crystal	space group	system	functional	result	experiment
MoIrCo2	P4/mmm	on the lattice of TaIrCo2	PBEsol	density of states within about 0.2 eV of the Fermi energy 0.888 states/eV per atom; Fermi velocity averaged over the Fermi surface 2.814 10⁵ m/s; spin polarization P close to the Fermi level 8.31 %; maximum local spin moment 0.426 μB	-
BN	Fmm2	+1% biaxial strain in the (010) plane, other dimensions held	vdW-DF-cx	calculated electronic band gap 3.05 eV	unstrained BN (hexagonal, P63/mmc): band gap 6.4 eV (approximate)